DFT results

TASK predicts that Si interstitial near the SiO₂/Si₃N₄ interface (2.4 Å inside amorphous Si₃N₄ from interface 1, 2×N + 1×O + 1×Si bonding in charge state +2, 2×N + 1×Si in charge state -2) (remark: one site in one model; the glass itself may hold the carrier; includes a wider rearrangement of the stack; the same calculation in HSE06 missed its lab check) has an E(+2/+1) − EV, with EV of amorphous Si₃N₄ of 0.44 eV.
HISS predicts that near-interfacial V_N in an amorphous Al₂O₃/Si₃N₄ bilayer, both layers amorphous (distance to interface 2 = 3.1 Å, in a-Si₃N₄, Si coordination number 3) (remark: one site in one model; a metastable level in HSE06; not converged with the cell's size; the same calculation in HSE06 missed its lab check) has an E(+1/0) − EV, with EV of amorphous Si₃N₄ of 3.70 eV.